Simulation summary

* tetragonal ordered MgSe<sub>0.5</sub>S<sub>0.5</sub> (No. 115): AMSET without the carriers' screening of phonons (r2SCAN's bands fitted to HSE06's, with spin-orbit coupling) POP share of the total electron scattering rate at 600 K (pure crystal) 95 %, ratio of the maximum n-type power factor along the best axis to the worst-axis power factor at the same carrier concentration (AMSET, 600 K) 1.1, (S²σ)_max along the best-performing axis (n-type, T = 600 K, AMSET) 3.0 μW/(cm K²), n-type electrical conductivity from AMSET at a carrier density of 10¹⁹ cm⁻³ and T = 600 K 51 S/cm, electron mobility at n = 10¹⁹ cm⁻³ and 600 K (AMSET) 32 cm² V⁻¹ s⁻¹
* orthorhombic silver metagermanate (Ag<sub>2</sub>GeO<sub>3</sub>) (No. 19): r²SCAN formation energy from the elements -0.97 eV per atom
* tetragonal CaCe(AsO<sub>4</sub>)<sub>2</sub> (No. 119): r2SCAN+rVV10 modulus of rigidity (G) 48 GPa, elastic modulus (E) 128 GPa
* Y6FeSb2 (P-62m): r2SCAN+rVV10 total magnetic moment per atom 0.06 μB/atom
* monoclinic NaV<sub>2</sub>O<sub>4</sub> (No. 15): r2SCAN+U wavenumber of the softest optical phonon 89 1/cm
* Zn2ScSbO6 (R3), temperature: 300, mass of: Zn, mass: 24.3: Boltzmann equation in PET-MAD, on a structure that the potential relaxed and DFT didn't, with Zn's mass set to 24.3 relative coherence contribution to the lattice thermal conductivity at 300 K (BTE, machine-learned potential, mass of one element modified) 9.05 %, four-phonon scattering fraction for heat-carrying phonons at 300 K (BTE, MLIP, one element's mass changed) 14.3 %, phonon mean free path at 50% cumulative lattice thermal conductivity at 300 K (BTE, machine-learning potential, one element's mass changed) 28.5 nm, phonon BTE thermal conductivity in the a direction at 300 K from an ML potential with a modified mass for one atomic species 5.82 W/m-K, MLIP-based phonon thermal conductivity in the b direction at 300 K from Boltzmann transport theory with one element's mass artificially altered 5.82 W/m-K, lattice thermal conductivity along the c axis at 300 K (BTE, machine-learning potential) with the atomic mass of one element changed 5.68 W/m-K
* tetragonal Ca<sub>4</sub>As<sub>2</sub>S (No. 122): HSE calculated E<sub>g</sub> 2.38 eV
* monoclinic LiTa<sub>3</sub>O<sub>8</sub> (No. 14): r²SCAN optical dielectric constant calculated with r2SCAN 4.69
* orthorhombic Sr<sub>3</sub>Sn<sub>2</sub>O<sub>7</sub> (No. 63): r2SCAN with the gap of HSE06, with independent particles largest principal refractive index in the long-wavelength limit 1.89, E<sub>0</sub> (Wemple-DiDomenico model) 9.9 eV
* orthorhombic Y<sub>3</sub>As<sub>2</sub>S (No. 71): Meep, on r2SCAN+rVV10 extinction ratio of the wire-grid polariser at a wavelength of 193 nm 25.5 dB, pass-axis transmittance of the wire grid at 193 nm 28 %
* Ca2Mn3O8 (C2/m): HSE phonon MFP at 50% of cumulative κ<sub>L</sub> at 300 K from the HSE06 Boltzmann transport equation 62.3 nm, four-phonon scattering fraction for heat-carrying phonons at 300 K (BTE, HSE06) 2.7 %, proportion of κ<sub>lat</sub> remaining with grain-boundary scattering in 50 nm grains at 300 K (HSE06 hybrid functional) 46.1 %
* tetragonal Cs<sub>2</sub>Rb<sub>4</sub>O (No. 139): r²SCAN (remark: the magnetic order is undecided) total magnetic moment per atom 0.07 μB/atom
* orthorhombic CZSiS (Cu<sub>2</sub>ZnSiS<sub>4</sub>) (No. 31): HSE calculated minimum direct band gap 2.72 eV [experimental value: smallest direct gap 3.48 eV (wurtz-stannite, single crystal, E parallel to c, extrapolated to 0 K, piezoreflectance)]
* tetragonal ScZr<sub>2</sub>In (No. 123): r2SCAN+rVV10, with independent particles imaginary part of the film's refractive index at 248 nm 1.86, film RI at 248 nm 1.62
* α-calcium pentafluoroaluminate: r2SCAN+rVV10 K<sub>0</sub> 86 GPa
* Cu3AsSe4 (I-42m): r²SCAN phonon-limited resistivity at 300 K along the most conductive direction (r2SCAN, with any spin-orbit correction) 65.98 μΩ cm
* ZnV2O4 (I41/a): HSE06, on the structure from r2SCAN+U high-frequency dielectric constant 4.55
* monoclinic Cu<sub>2</sub>GeSeS<sub>2</sub> (No. 9): r2SCAN+rVV10 total magnetic moment per atom 0.00 μB/atom
* orthorhombic silicon monoselenide (SiSe) (No. 36): AMSET without the carriers' screening of phonons (r2SCAN's bands fitted to HSE06's, with spin-orbit coupling) POP share of the total hole scattering rate at 600 K (pure crystal) 94 %, AMSET p-type PF_best/PF_worst at 600 K and the optimal doping for the best axis 38.7, maximum p-type power factor along the best axis at 600 K from AMSET 22.2 μW/(cm K²), AMSET electrical conductivity at 600 K for a hole concentration of 10¹⁹ cm⁻³ 24 S/cm, μ<sub>h</sub> (p = 10¹⁹ cm⁻³, 600 K, AMSET) 15 cm² V⁻¹ s⁻¹
* orthorhombic ordered CaMg<sub>0.5</sub>Zn<sub>0.5</sub> (No. 63): r²SCAN modulus of rigidity (G) 13 GPa, elastic modulus (E) 35 GPa
* rhombohedral Ta<sub>2</sub>W<sub>5</sub> (No. 166): the bands' velocities (r2SCAN, with PBEsol's spin-orbit correction) r²SCAN intraband plasma frequency with spin-orbit coupling correction, if any 5.82 eV
* Sc3ZrN3 (I-43m): r²SCAN formation energy from the elements -1.83 eV per atom
* beta-lanthanum scandium borate (No. 155): r²SCAN formation energy from the elements -3.30 eV per atom
* orthorhombic Y<sub>5</sub>AsSe<sub>4</sub> (No. 71): r2SCAN+rVV10 formation energy from the elements -2.02 eV per atom